DFT results

| Crystal | Case | Functional | Remark | Bader charge of C (ground state) [e] | Bader charge of C (with the core hole, counting its charge) [e] | Adsorbate's gain of Bader electrons with the core hole (which overstates the charge transfer) |
|---|---|---|---|---|---|---|
| (-111)-oriented monoclinic HfO2 after surface hydroxylation (2.3 × 10¹⁴ terminal and 2.3 × 10¹⁴ bridging OH groups/cm²) | C atom (bonded to H and 2 C) of intact adsorbed 2,2,6,6-tetramethyl-3,5-heptanedione (enol), surface concentration Γ = 0.57 nm⁻² | r2SCAN on r2SCAN+rVV10 geometries | at best metastable, as a reacted form is lower | 0.16 | -1.25 | 0.12 |